Computed values

SnGeO4 (I41/a), (001) surface, 10.7 Å film
functional: DFT-r2SCAN
CBM depth below vacuum: 6.3 eV